{"formula": "ordered In₀.₄Ga₀.₂Al₀.₄P (010)", "sg": "Cm, No. 8", "case": "film 6.0 angstroms in thickness", "xc": "PET-OMat-S (machine-learned potential)", "surface formation energy [J/m²]": 0.75}
{"formula": "Se₅Te", "sg": "C2, No. 5", "xc": "rVV10", "electron band mass [m₀]": 0.11}
{"formula": "Tl2InGaSe4", "sg": "I-42m", "xc": "RPBE", "remark": "doubtful: it includes the strain energy of another functional's geometry", "excess enthalpy over a mechanical mixture of I4/mcm TlInSe₂ and I4/mcm TlGaSe₂ [meV atom⁻¹]": 0.821}
{"formula": "C₇Ta₅Zr₂", "sg": "C2/m, No. 12", "case": "B_C (site 3 of 4), 1 out of 21", "xc": "SevenNet-0 (machine-learned potential)", "substitutional energy [eV]": -0.18}
{"formula": "MoNTi", "sg": "Imma, No. 74", "xc": "SevenNet-l3i5 (machine-learned potential)", "incompressibility [GPa]": 228}
{"formula": "boron nitride", "sg": "P6̄m2, No. 187", "case": "two-dimensional crystal, 4-layer", "xc": "rev-vdW-DF2", "cleaving energy [J/m²]": 0.39}
{"formula": "ordered In₀.₅Ga₀.₅P (112̄0)", "sg": "P3m1, No. 156", "case": "film 4.0 angstroms in thickness", "xc": "DFT-PBEsol", "VBM depth below vacuum [eV]": 5.69}
{"formula": "As₂Mo₂O (0001)", "sg": "R3̄m, No. 166", "case": "film 12.6 angstroms in thickness", "xc": "DFT-PBEsol", "computed energy gap [eV]": 0.00}
{"formula": "Si₈TaW₃", "sg": "Fmmm, No. 69", "case": "V_Si (q = 0) (next to 5 Si, 2 Ta and 3 W), 24-site supercell", "xc": "DFT-PBE", "avg. 1NN radial relaxation around the defect (+ outward, − inward) [Å]": -0.017, "largest atomic shift in the host crystal [Å]": 0.112}
{"formula": "BaLi₄N₂", "sg": "I4₁/amd, No. 141", "xc": "DFT-PBEsol", "remark": "doubtful: it includes the strain energy of another functional's geometry", "ΔHf [eV per atom]": -0.45}
{"formula": "platinum disulfide", "sg": "P3̄m1, No. 164", "case": "two-dimensional crystal, 1-layer-thick film", "xc": "MS2", "electron band mass [m₀]": 0.41}
{"formula": "GePdPtSi (010)", "sg": "P2₁/m, No. 11", "case": "film 3.6 angstroms in thickness", "xc": "DFT (LDA)", "vacuum work function [eV]": 4.93}
{"formula": "zinc blende ZnS", "case": "In_Zn, 1 out of 16", "xc": "DFT-PBEsol", "total spin moment ms of the cell [μB]": 0.923, "highest spin magnetic moment among all atomic sites [μB]": 0.228}
{"formula": "chalcopyrite copper gallium diselenide (110)", "case": "film 7.9 angstroms in thickness", "xc": "DFT-PBEsol", "computed energy gap [eV]": 1.11, "lab value": "bulk CuGaSe2 (I-42d): band gap 1.6 eV"}
{"formula": "hafnium oxide (100)", "sg": "Pca2₁, No. 29", "case": "film 5.2 angstroms in thickness", "xc": "RPBE", "E_vac − E_CBM [eV]": 3.07, "lab value": "HfO2 (phase not stated): electron affinity 2.7 eV"}
{"formula": "manganese titanate-I", "case": "Nb_Ti, 1 out of 8", "xc": "DFT-PBEsol", "length of lattice vector a [Å]": 5.095, "length of lattice vector c [Å]": 14.14, "average nearest-neighbor distance at the 6-coordinate dopant site [Å]": 2.009, "atomic volume change ΔΩ/Ω0 [%]": 1.040}